DFT results

[DFT (PBEsol)] tetragonal AgIn2 in I4/mcm, #140, lattice fixed to that of NiIn2 (remark: doubtful): density of states N(E) averaged over approximately EF ± 0.2 eV = 0.355 states/eV per atom